Calculated properties

M06-HF predicts that Ag₃TeSe₂SF in Cm has an onset of strong absorption (10 per μm) of 7.311 eV, a reflectance at 589 nm of 10.53 %, a refractive index at 589 nm of 1.961, an extinction coefficient at 589 nm of 0.000, a refractive index at 193 nm of 2.391 and an extinction coefficient at 193 nm of 0.000.
TASK gives C in Fd3̄m an onset of strong absorption (10 per μm) of 5.854 eV, a reflectance at 589 nm of 16.65 %, a refractive index at 589 nm of 2.378, an extinction coefficient at 589 nm of 0.000, a refractive index at 193 nm of 2.822 and an extinction coefficient at 193 nm of 0.292. As measured, it has a refractive index of 2.4 (diamond, optical).